B substituting for C in Hf3AlCN (P-3m1) (1 in 8) was studied in HSE06 (remark: doubtful: the average over energy may be far from the value at the Fermi level itself, and can even change the other way), where its density of states within about 0.4 eV of the Fermi level equals 0.287 states/eV per atom. A neutral Cu vacancy in PtCuAl6 (Pmmm) (32-atom cell) was studied in LDA, where its density of states within about 0.4 eV of the Fermi level equals 0.390 states/eV per atom. Neutral Hf on the Ti site (HfTi) in HfTiN2 (R-3m) (28-atom cell) was studied in r2SCAN, where its density of states within about 0.4 eV of the Fermi level equals 0.373 states/eV per atom. Within r2SCAN+SOC, Ge incorporated on the Te sublattice (GeTe) (6-fold site) in Bi2Te3-type indium sesquitelluride (R-3m) (1 in 21) is found to have a density of states within about 0.4 eV of the Fermi level of 0.384 states/eV per atom. La6Bi2AsTe3 (P-1) was studied in r2SCAN, where its density of states within about 0.4 eV of the Fermi level equals 0.449 states/eV per atom. TiW2Al5 (P4/mmm) was studied in N12, where its density of states within about 0.4 eV of the Fermi level equals 0.636 states/eV per atom. Ni incorporated on the Ru sublattice (NiRu) in TaMoRu3Pt3 (P-6m2) (1 in 9) was studied in PBEsol, where its density of states within about 0.4 eV of the Fermi level equals 0.628 states/eV per atom. Ga incorporated on the Pt sublattice (GaPt) in La2Pt6PdB (R-3m) (1 in 24) was studied in PBEsol, where its density of states within about 0.4 eV of the Fermi level equals 0.458 states/eV per atom. Within mBEEF, L12 Fe3Ga is found to have a density of states within about 0.4 eV of the Fermi level of 0.439 states/eV per atom, a spin polarisation near the Fermi level of -47.98 % and a largest spin moment on one atom of 2.476 μB. When Fe3Ga (Fm-3m) is measured, the ordered moment is 2.18 μB (for Fe, 298 K, site D). Mo incorporated on the vanadium sublattice (Mo_V) in A15 V3Sn (Pm-3n) (4.17% Mo) was studied in r2SCAN, where its density of states within about 0.4 eV of the Fermi level equals 1.208 states/eV per atom. Within r2SCAN+SOC, Ir4InSe8 (I-4m2) is found to have a density of states within about 0.4 eV of the Fermi level of 0.443 states/eV per atom. Within HSE06, a neutral Ti-on-Ni antisite in Ti2PtNiCu2Al2 (P-4m2) (32-atom cell) is found to have a density of states within about 0.4 eV of the Fermi level of 0.344 states/eV per atom, a spin polarisation near the Fermi level of -9.36 %, a net spin moment of the cell of 4.042 μB and a largest spin moment on one atom of 1.361 μB.